Calculated properties

Crystal  Symmetry  System  Method  Remark  Result
monoclinic HfO2  P21/c  W on Hf's site next to interstitial H, in its lowest form at each charge  HSE06  the supercell may bias an open shell's anisotropy; not checked against measurements  lowest principal elastic dipole moment at charge -1 and EF = Ev (positive sign: defect expands the lattice) -1.3 eV; P2 (principal elastic dipole components ordered P1 ≤ P2 ≤ P3, positive = expansive), q = -1, EF = E_VBM 1.8 eV; largest principal value of the elastic dipole tensor in charge state -1 with the Fermi level at the VBM (positive for lattice expansion) 7.9 eV
diamond cubic Si  Fd-3m  interstitial N, in its lowest form at each charge  DD-r²SCAN  -  lowest principal elastic dipole moment at charge -1 and EF = Ev (positive sign: defect expands the lattice) 0.4 eV; P2 (principal elastic dipole components ordered P1 ≤ P2 ≤ P3, positive = expansive), q = -1, EF = E_VBM 0.6 eV; largest principal value of the elastic dipole tensor in charge state -1 with the Fermi level at the VBM (positive for lattice expansion) 18.3 eV
4H-SiC  P63mc  interstitial O, in its lowest form at each charge  DD-r²SCAN  not checked against measurements  algebraically smallest eigenvalue of Pij, the elastic dipole tensor, in the 0 charge state (positive if the crystal expands) 2.9 eV; P2 (q = 0), elastic dipole tensor eigenvalue with P1 ≤ P2 ≤ P3 (positive for expansion) 8.0 eV; maximum eigenvalue of the elastic dipole tensor Pij for q = 0 (positive = expansive) 32.1 eV
wurtzite gallium nitride  -  Ga monovacancy, charge-state-specific ground-state geometry  DD-r²SCAN  the spin is unsure; not checked against measurements  algebraically smallest eigenvalue of Pij, the elastic dipole tensor, in the 0 charge state (positive if the crystal expands) 3.5 eV; P2 (q = 0), elastic dipole tensor eigenvalue with P1 ≤ P2 ≤ P3 (positive for expansion) 3.5 eV; maximum eigenvalue of the elastic dipole tensor Pij for q = 0 (positive = expansive) 3.6 eV
monoclinic ZrO2  P21/c  Mn on Zr's site, in its lowest form at each charge  HSE06  the supercell may bias an open shell's anisotropy; not checked against measurements  algebraically smallest eigenvalue of Pij, the elastic dipole tensor, in the 0 charge state (positive if the crystal expands) -17.1 eV; P2 (q = 0), elastic dipole tensor eigenvalue with P1 ≤ P2 ≤ P3 (positive for expansion) -7.3 eV; maximum eigenvalue of the elastic dipole tensor Pij for q = 0 (positive = expansive) -1.8 eV
β-gallium oxide  C2/m  Li-N pair (Li_{Ga}–N_{O}), charge-state-specific ground-state geometry  HSE06  not checked against measurements  lowest principal elastic dipole moment at charge +3 and EF = Ev (positive sign: defect expands the lattice) 6.6 eV; P2 (principal elastic dipole components ordered P1 ≤ P2 ≤ P3, positive = expansive), q = +3, EF = E_VBM 8.6 eV; largest principal value of the elastic dipole tensor in charge state +3 with the Fermi level at the VBM (positive for lattice expansion) 13.8 eV